Computed values

formula, symmetry, system, method, remark, result
boron nitride, "F4̄3m, No. 216", "zinc atom occupying a boron lattice site, q = +1, S = 2/2, without phonon–carrier scattering, n_def = 1×10²⁰ cm⁻³", PBEsol (partly with r2SCAN force constants) + T-matrix and Boltzmann transport, "the same calculation in r2SCAN missed its lab check on dopants that give free carriers; the defect's scattering is probably a little low; leaves out scattering by the defect's spin or reorientation; rough, as its spin state depends on the k-points", phonon thermal conductivity at 300 K with mean free paths limited to 20 nm by boundary scattering 55.7 W/mK; phonon thermal conductivity at 300 K with mean free paths limited to 100 nm by boundary scattering 128 W/mK; phonon thermal conductivity at 300 K with mean free paths limited to 1000 nm by boundary scattering 208 W/mK
amorphous InGaZnO₄ quenched at 3 K/ps, -, "In atom (bonded to 6 O; 3.42 Å from the defect) at an O vacancy (charge 0; the missing O was bonded to 1 In, 1 Ga and 1 Zn; nearest metals Ga at 1.5 Å, Zn at 1.8 Å, In at 1.8 Å, In at 3.4 Å and Zn at 3.4 Å)", r²SCAN, not checked against measurements; a learned potential made the glass; with the core hole its sign may differ, "initial-state ΔBE(In 1s) vs. the In mean in the defect-free film -0.23 eV; In 1s binding energy shift in the initial-state approximation, relative to the same atom without the defect -0.04 eV"
interstitial H at the coincidence interface of tetragonal MoSi2(110) with TiN(001), -, "most stable interstitial site, one solute atom per 1.06 nm², matched at 6:12 surface cells, rotated by 1.7°, TiN strained by 2.7% and -3.8%", r²SCAN, "not checked against measurements; an idealized interface, with no sites tried inside the TiN", "ΔE_seg (bulk interstitial reference in MoSi₂, negative = segregation favored) -1.09 eV"
amorphous Al2O3 with 7.2 OH per nm², -, "reaction Ta(NMe2)5 → Ta(NMe2)4* + NMe2* (Ta(NMe2)5 = pentakis(dimethylamido)tantalum), 1.11 nm² cell", r2SCAN+rVV10, crowded by its periodic images; one patch of a glass that a learned potential made; other bonds change too; the slab has a lower form, "q_B(reacting O, TS) from Bader charge analysis -1.59 e; q_B(reacting Al, TS) from Bader charge analysis 2.57 e; q_B(reacting Ta, TS) from Bader charge analysis 2.72 e; q_B(reacting N, TS) from Bader charge analysis -1.40 e"